r²SCAN run on F on O's site in amorphous InGaZnO4 of low density (5.53 g/cm³), at an O site originally bonded to Ga at 1.87 Å, In at 2.11 Å, In at 2.24 Å, In at 2.42 Å (remark: a learned potential made the glass; not checked against measurements; one site in one model; includes a lasting rearrangement of the glass) finished: transition level (+/-) below Ec = -1.12 eV